Rb2BaO2 (space group P-3m1)
functional: r²SCAN+rVV10
magnetization M: 0.00 μB per atom

orthorhombic CaHfO3 (space group Pnma)
functional: r²SCAN+rVV10
magnetization M: 0.00 μB per atom

CaGd2O4 (space group Fd-3m)
functional: DFT (r2SCAN)
magnetization M: 0.00 μB per atom

Zr4Ga3Ge (space group Pmm2)
functional: DFT (r2SCAN)
magnetization M: 0.00 μB per atom

HoPtSb (space group F-43m)
functional: DFT (r2SCAN)
remark: 4f moments left out
magnetization M: 0.00 μB per atom

Bi2CuFeO6 (space group P21/c)
functional: r²SCANh
magnetization M: 0.30 μB per atom

Mg16ZnAl12 (space group I-43m)
functional: DFT (r2SCAN)
magnetization M: 0.00 μB per atom

ordered CdSe0.5S0.5 (space group R3m)
functional: HSE06+D3
magnetization M: 0.00 μB per atom

LaNi2Sn2 (space group I4/mmm)
functional: DFT (r2SCAN)
magnetization M: 0.00 μB per atom

PdAgTl (space group P6_3/mmc)
functional: r²SCAN+rVV10
magnetization M: 0.00 μB per atom

Cu2HgGeSeS3 (space group Cm)
functional: DFT (r2SCAN)
magnetization M: 0.00 μB per atom

Sr2PtGa (space group R3m)
functional: DFT (r2SCAN)
magnetization M: 0.00 μB per atom

Zr3Ga3C (space group Fd-3m)
functional: DFT (r2SCAN)
magnetization M: 0.00 μB per atom

Heusler Cu2ZrAl (space group Fm-3m)
functional: DFT (PBEsol)
magnetization M: 0.00 μB per atom

PbBi2Te4 (space group R-3m)
functional: HSE06+D3
magnetization M: 0.00 μB per atom

Ti3TaN2 (space group Cmcm)
functional: DFT (r2SCAN)
magnetization M: 0.00 μB per atom

KLiZnO2 (space group C2/m)
functional: DFT (r2SCAN)
magnetization M: 0.00 μB per atom

MgBe2N2 (space group P-3m1)
functional: r²SCAN+rVV10
magnetization M: 0.00 μB per atom

Cs3Mo2N5 (space group I4_1)
functional: DFT (r2SCAN)
magnetization M: 0.00 μB per atom

Y4CN (space group C2/m)
functional: DFT (r2SCAN)
remark: the magnetic order is undecided
magnetization M: 0.00 μB per atom

clathrate-I Na4Si23
functional: DFT (r2SCAN)
magnetization M: 0.00 μB per atom

Ca4ZnO5 (space group C2/m)
functional: DFT (r2SCAN)
magnetization M: 0.00 μB per atom

monoclinic Rb2MoO4
functional: r²SCAN+rVV10
magnetization M: 0.00 μB per atom

Rb4HfO4 (space group P-1)
functional: DFT (r2SCAN)
magnetization M: 0.00 μB per atom

LiBaCu4V3O13 (space group P2_1/m)
functional: r²SCAN+U
magnetization M: 0.00 μB per atom

Pt5AgP (space group P4/mmm)
functional: DFT (r2SCAN)
magnetization M: 0.00 μB per atom

AgP3S6 (space group P2/c)
functional: DFT (r2SCAN)
magnetization M: 0.00 μB per atom

BiSb2Se4 (space group R-3m)
functional: r²SCAN+rVV10
magnetization M: 0.00 μB per atom

BiTiNbO6 (space group P1)
functional: r²SCAN+rVV10
magnetization M: 0.00 μB per atom

MgHfIr2 (space group Fm-3m)
functional: DFT (r2SCAN)
magnetization M: 0.00 μB per atom

La2Sc2O (space group P4/mmm)
functional: r²SCAN+rVV10
magnetization M: 0.00 μB per atom

Mg2SiO4 (space group P-3m1)
functional: DFT (r2SCAN)
magnetization M: 0.00 μB per atom